First-principles data

| formula | symmetry | case | theory | remark | result |
|---|---|---|---|---|---|
| TaNbW2Si8 | Cmm2 | (010) surface, 12.0 Å film | GGA-PBEsol | - | surface formation energy 2.43 J m-2 |
| Pd2RhIr | C2/m, #12 | (010) surface plane, t_film = 4.1 Å | DFT-LDA | - | density of states within about 0.2 eV of the Fermi energy 1.772 states/eV per atom |
| Ge5SiN8 | I-4, #82 | neutral copper at an interstitial site (Cu_i), 28-atom supercell | GGA-PBEsol | - | largest displacement of a host atom 0.503 Å |
| AlGa3N4 | P3m1, #156 | tin substituting for aluminum (SnAl) (site 1 of 2), doped with 16.7% tin | GGA-PBEsol | - | cell parameter a 3.188 Å; length of lattice vector c 20.72 Å; avg. dopant–NN distance (4 neighbors) 2.139 Å; atomic volume change ΔΩ/Ω0 2.313 % |
| AlGa2P3 | I-4m2, #119 | - | r²SCAN | - | cell parameter a 3.863 Å; length of lattice vector c 16.38 Å; theoretical density 3.525 g cm⁻³; nearest-neighbor distance averaged over all atoms 2.364 Å; mean P–neighbor distance (4 nearest neighbors) 2.365 Å |
| Sn2Cu3Ni3 | P-6m2, #187 | silver substituting for copper (AgCu), doped with 11.1% silver | GGA-PBEsol | - | density of states within about 0.4 eV of the Fermi energy 0.525 states/eV per atom |
| AlCuCo | F-43m, #216 | (110) surface plane, t_film = 3.9 Å | GGA-PBE | - | WF 4.29 eV |
| rock-salt lanthanum antimonide | Fm-3m, #225 | (001) surface plane, t_film = 16.4 Å | r²SCAN+D4 | doubtful | density of states within about 0.2 eV of the Fermi energy 0.055 states/eV per atom |